Within GGA-PBEsol, the band of the antisymmetric Si-O stretch of O bonded to two Si (one mode per cell) at the reacting site after the step O-H* + SiMe3(NMe2) → O-SiMe3* + HNMe2 on α-cristobalite SiO2(101) with 4.9 single silanols per nm² (1.6 nm² cell) (remark: not checked against measurements; the product may have lower forms) is found to have an infrared intensity I⊥ (per cell, field perpendicular to the surface plane) of 310 km/mol.